DFT results

free-standing Hf0.5Zr0.5O2 slab (parent phase: monoclinic P21/c, orientation: (011), cation layers: 8), interleaved Hf and Zr planes, top and bottom surfaces each with 2 H2O adsorbed per 38 Å² cell | r2SCAN+rVV10 (remark: not checked against measurements; sensitive to the arrangement of H) | deviation of the cation interplanar spacing d_1,2 from its bulk value (planes indexed from the higher-vacuum-level surface): 0.8 % | deviation of the cation interplanar spacing d_2,3 from its bulk value (planes indexed from the higher-vacuum-level surface): -0.7 % | deviation of the cation interplanar spacing d_3,4 from its bulk value (planes indexed from the higher-vacuum-level surface): 1.4 % | deviation of the cation interplanar spacing d_4,5 from its bulk value (planes indexed from the higher-vacuum-level surface): -0.1 % | deviation of the cation interplanar spacing d_5,6 from its bulk value (planes indexed from the higher-vacuum-level surface): 1.5 % | deviation of the cation interplanar spacing d_6,7 from its bulk value (planes indexed from the higher-vacuum-level surface): -0.9 %
a free-standing (211) film of 5 cation layers cut from antipolar orthorhombic (Pbca) ZrO2, indexed on a 10.1 × 5.3 × 5.1 Å cell, at +3% biaxial strain, bare | r2SCAN+rVV10 (remark: this method missed its lab check) | expansion (+) or contraction (−) of the 1–2 cation layer spacing relative to bulk (numbering starts at the outermost layer, both faces averaged): -0.2 % | expansion (+) or contraction (−) of the 2–3 cation layer spacing relative to bulk (numbering starts at the outermost layer, both faces averaged): -1.8 %
a free-standing (111) film of 5 cation layers cut from polar orthorhombic (Pca21) HfO2, polar axis c, 1×2 cell, with 1 × (F⁻ added on the positive face and O replaced by F on the negative face) per 90 Å² cell | r2SCAN+rVV10 (remark: not checked against measurements) | (d_1,2 − d_bulk)/d_bulk for cation planes numbered from the +P face: 0.2 % | (d_2,3 − d_bulk)/d_bulk for cation planes numbered from the +P face: 0.2 % | (d_3,4 − d_bulk)/d_bulk for cation planes numbered from the +P face: 0.3 % | (d_4,5 − d_bulk)/d_bulk for cation planes numbered from the +P face: -0.2 %